monoclinic Mg2P2Se6 [C2/m]
functional: r2SCAN+rVV10
K/μ: 1.61
longitudinal wave velocity: 3.55 km/s
shear wave velocity: 2.07 km/s
average sound velocity: 2.30 km/s
Debye characteristic temperature: 237 K
κ_min: 0.51 W m-1 K-1